Calculated properties

We ran PBEsol ΔSCF on r2SCAN+rVV10 geometries on an O atom (bonded to C; O-C 1.14 Å; one of 2 alike) of intact adsorbed dicobalt hexacarbonyl tert-butylacetylene on pristine Ir(111) (coverage 0.63 per nm²) (remark: not checked against measurements; partly dissociated, with a bond stretched by over 18%; at best metastable, as a reacted form is lower; a charge-transfer final state, so the main line may lie higher) and found that its ΔE$_B$(O 1s) + Φ(adsorbate-free surface), relative to gaseous Co2(CO)6(HC≡CtBu), O bonded to C is -1.57 eV.
When HBr/a-Ta$_2$O$_5$ with 4.7 surface OH groups per nm² (coverage 0.79 per nm², reacted: split into Br (on Ta) and H (on O), 1 Br-H bond opened) is calculated with ωB97M-V//r2SCAN+rVV10 (remark: not checked against measurements; one small patch, and a learned potential made the glass; the surface is metastable, as it has a lower form; other products may be lower), the reactive chemisorption energy, gas-phase reference (negative = exothermic) is -1.43 eV.
We ran DD-r2SCAN on Be on Ga's site next to S on As's site in CuAu-I ordered InGaAs2 in P-4m2 (an ordered alloy, in its lowest form at each charge) (remark: not checked against measurements) and found that its relaxation volume of the defect with charge 0 is -17.0 Å³, its formation energy sensitivity to equibiaxial tensile strain in the (001) plane for the defect with charge 0, ∂E$_{form}$/∂ε is 72 meV/%, its lower limit over orientations of the formation energy vs. tensile strain slope, [100] uniaxial stress in the tetragonal setting, charge 0 is 31 meV/% and its formation energy change per unit tensile strain under uniaxial stress along [100] (tetragonal axes), highest value over orientations, q = 0 is 40 meV/%.
We ran r²SCAN on the complex formed by a nitrogen dopant on an oxygen site and a silicon dopant on a zinc site in zinc oxide (charge +1, Cs symmetry, atom: the defect's Si, with 3 O and 1 N as neighbours) and found that its ω$_E$ (stiffest axis, all other atoms clamped) is 634 cm⁻¹, its Einstein wavenumber along the intermediate principal axis (all other atoms fixed) is 573 cm⁻¹ and its ν̃_E (softest axis, all other atoms fixed) is 568 cm⁻¹.